Calculated properties

Stillinger-Weber (force field) gives ordered HgSe0.5Te0.5 in R3m, No. 160 (+1% [0001] uniaxial strain) a ΔE vs. the undeformed cell of 0.499 meV/atom and a longitudinal stress in uniaxial tension (+) or compression (−) of 0.519 GPa.
r²SCAN gives cobalt triantimonide (CoSb3) in Im-3, No. 204 (+1% [111] uniaxial strain) a ΔE vs. the undeformed cell of 1.007 meV/atom and a longitudinal stress in uniaxial tension (+) or compression (−) of 1.425 GPa.
GGA-PBEsol predicts that ordered Cd0.25Hg0.25Zn0.5Se in P3m1, No. 156 ((0001) in-plane biaxial strain of +2%) has a ΔE vs. the undeformed cell of 5.393 meV/atom and a ⟨σ_∥⟩ (tension positive) of 1.771 GPa.
r²SCAN gives NiAs-type PtSn in P63/mmc (+2% uniaxial strain along [11-20]) (remark: doubtful: it includes the strain energy of another functional's geometry) a ΔE vs. the undeformed cell of 3.943 meV/atom.